Computed values

HSE06 hybrid DFT predicts that a 2D form of CdCl2-type cadmium bromide (3 monolayers) has a calculated energy band gap of 4.18 eV. Experimentally, bulk CdBr2 (R-3m) has a band gap of 4.5 eV.